Computed values

BaMn2N2 [Pnma] was studied in DFT (r2SCAN), where its density equals 5.97 g/cm^3, its signed distance to the hull of all other phases (positive above) equals -2 meV atom⁻¹ and its cohesive energy equals 4.29 eV/atom.
BiNbO4 [P2/c] was studied in r2SCAN+rVV10, where its density equals 7.75 g/cm^3 and its cohesive energy equals 5.80 eV/atom. When BiNbO4 (phase not stated) is measured, the density is 7.297 g/cm³ (from XRD lattice parameters).
Within DFT (r2SCAN), CoNi5Si3 [Pnma] is found to have a density of 7.61 g/cm^3, a signed distance to the hull of all other phases (positive above) of -1 meV atom⁻¹, a cohesive energy of 5.16 eV/atom and a total DOS at the Fermi energy of 0.30 per eV per atom.
Within r2SCAN+rVV10, Sc2Te3 [P21/m] is found to have a density of 5.23 g/cm^3 and a cohesive energy of 4.60 eV/atom. Measurements on Sc2Te3 (hexagonal) find a density of 5.29 g/cm³ (298 K). Measurements on Sc2Te3 (phase not stated) find a cohesive energy of 4.38 eV per atom (heats of formation).
Within DFT (r2SCAN), LiMnOs3 [P-3m1] is found to have a density of 14.42 g/cm^3, a signed distance to the hull of all other phases (positive above) of 58 meV atom⁻¹, a cohesive energy of 5.82 eV/atom and a total DOS at the Fermi energy of 0.53 per eV per atom.
Sr2CaH6 [Pnma] was studied in DFT (r2SCAN), where its density equals 2.96 g/cm^3.
Within r2SCAN+rVV10, AlC [R-3m] is found to have a density of 2.83 g/cm^3, a signed distance to the hull of all other phases (positive above) of 70 meV atom⁻¹ and a cohesive energy of 5.85 eV/atom.
Within DFT (r2SCAN), BaCe2O2N2 [R-3m] is found to have a density of 6.84 g/cm^3, a signed distance to the hull of all other phases (positive above) of 105 meV atom⁻¹ and a cohesive energy of 5.92 eV/atom.
Co8(AsPO7)(P2O7)3 [P1] was studied in r2SCAN+U, where its density equals 4.07 g/cm^3 and its signed distance to the hull of all other phases (positive above) equals 6 meV atom⁻¹.
MgSc2S4 [Fd-3m] was studied in DFT (r2SCAN), where its density equals 2.66 g/cm^3, its signed distance to the hull of all other phases (positive above) equals -14 meV atom⁻¹ and its cohesive energy equals 5.15 eV/atom.
Within DFT (r2SCAN), Pd7In5 [C2/m] is found to have a density of 10.71 g/cm^3, a signed distance to the hull of all other phases (positive above) of 33 meV atom⁻¹ and a total DOS at the Fermi energy of 0.38 per eV per atom.
Within r2SCAN+U+rVV10, FeWO3F3 [R3] is found to have a density of 5.64 g/cm^3 and a signed distance to the hull of all other phases (positive above) of 21 meV atom⁻¹.
NiGe6 [P-3m1] was studied in DFT (r2SCAN), where its density equals 5.95 g/cm^3, its signed distance to the hull of all other phases (positive above) equals 37 meV atom⁻¹, its cohesive energy equals 4.03 eV/atom and its total DOS at the Fermi energy equals 0.16 per eV per atom.
AgCo2InTe6 [Cm] was studied in r2SCAN+rVV10, where its density equals 7.20 g/cm^3, its signed distance to the hull of all other phases (positive above) equals 140 meV atom⁻¹, its cohesive energy equals 3.19 eV/atom and its total DOS at the Fermi energy equals 0.21 per eV per atom.
VFe [I4/mcm] was studied in DFT (PBEsol), where its density equals 7.51 g/cm^3, its signed distance to the hull of all other phases (positive above) equals 226 meV atom⁻¹ and its total DOS at the Fermi energy equals 1.14 per eV per atom.
Within r2SCAN+U, CuNi2CrO6 [P-1] is found to have a density of 5.18 g/cm^3 and a signed distance to the hull of all other phases (positive above) of 37 meV atom⁻¹.
Pd7Pt6Cu19 [R-3m] was studied in DFT (r2SCAN), where its density equals 12.33 g/cm^3, its signed distance to the hull of all other phases (positive above) equals 32 meV atom⁻¹, its cohesive energy equals 4.39 eV/atom and its total DOS at the Fermi energy equals 0.46 per eV per atom.
Within DFT (r2SCAN), SrYPd2Bi3 [Pmm2] is found to have a density of 8.70 g/cm^3, a signed distance to the hull of all other phases (positive above) of 63 meV atom⁻¹, a cohesive energy of 3.76 eV/atom and a total DOS at the Fermi energy of 0.41 per eV per atom.
Within r2SCAN+rVV10, Bi4O5S [Pbcn] is found to have a density of 8.77 g/cm^3, a signed distance to the hull of all other phases (positive above) of 31 meV atom⁻¹ and a cohesive energy of 3.95 eV/atom.
Within DFT (r2SCAN), Sc7Ni3P3S5 [Pm] is found to have a density of 3.98 g/cm^3, a signed distance to the hull of all other phases (positive above) of 18 meV atom⁻¹, a cohesive energy of 5.44 eV/atom and a total DOS at the Fermi energy of 0.34 per eV per atom.
Within DFT (r2SCAN), V3Mn6C [I4/mmm] is found to have a density of 6.40 g/cm^3, a signed distance to the hull of all other phases (positive above) of 56 meV atom⁻¹, a cohesive energy of 4.28 eV/atom and a total DOS at the Fermi energy of 0.50 per eV per atom.
HfCuSi [Pnma] was studied in DFT (r2SCAN), where its density equals 9.98 g/cm^3, its signed distance to the hull of all other phases (positive above) equals -37 meV atom⁻¹, its cohesive energy equals 5.61 eV/atom and its total DOS at the Fermi energy equals 0.39 per eV per atom.
Within DFT (r2SCAN), HfZr3Re6Zn2 [P3m1] is found to have a density of 13.75 g/cm^3, a signed distance to the hull of all other phases (positive above) of 15 meV atom⁻¹, a cohesive energy of 6.36 eV/atom and a total DOS at the Fermi energy of 0.69 per eV per atom.
Ga2Ge [P2/m] was studied in DFT (r2SCAN), where its density equals 5.65 g/cm^3, its signed distance to the hull of all other phases (positive above) equals 72 meV atom⁻¹, its cohesive energy equals 3.11 eV/atom and its total DOS at the Fermi energy equals 0.12 per eV per atom.